Calculated properties

With DFT (r2SCAN), we obtain for Sr5Ce2O8 (Cmcm, #63) a theoretical E_g of 0.2 eV.
Calculations on SrCa3Mn8O16 (Pmn21, #31) with r2SCAN+U yield a shear elastic modulus of 73 GPa and a modulus of elasticity of 186 GPa.
Calculations on MgZn4Te5 (I-4, #82) with r2SCAN+rVV10 yield a ΔE_f of -0.6 eV atom⁻¹.
With hybrid DFT (HSE06), we obtain for ThHfN2Te (Pmmm) a theoretical E_g of 1.3 eV.
Calculations on BaNiCu4(10-10) surface (P-6m2, #187) (treated as non-magnetic) with DFT (r2SCAN) yield a γ_surf of 1.0 J m⁻².
With r2SCAN+DMFT at 300 K with a fixed double counting, we obtain for YFe4P2 (P42/mnm, #136) (double counting: fixed, kelvin: 300) a magnetic-ion PDOS normalized to the total DOS at the poorer DMFT gap edge (0 when the gap is absent or determined by a wide band) of 0.00 %.
Calculations on PdO2 (Pnnm, #58) with r2SCAN+rVV10 yield a cell volume per atom of 11 A^3/atom.
With G₀W₀@HSE06, we obtain for Cs2AgAsTe4 (Fddd, #70) (start: HSE06) a minimum direct energy gap E_g from HSE06-based G₀W₀ of 0.82 eV and a minimum direct gap minus fundamental gap (G0W0 on HSE06) of 0.00 eV.